Simulation summary

compound; functional; remark; E_segr vs the solute in its ground-state site in bulk Ru (<0 = bound) [eV]
C diffusion along the symmetric tilt grain boundary of hcp Ru with boundary plane (11-24) and tilt axis [1-100]; RPBE; the same calculation in r2SCAN missed its lab check; -1.26